DFT results

[DFT (PBE)] Sn3S2Se (Immm, No. 71): cell volume per atom = 26.3 Å^3/atom
[DFT (PBEsol)] Ru4N (Pm-3m), on the lattice of Fe4N: computed Eg = 0.00 eV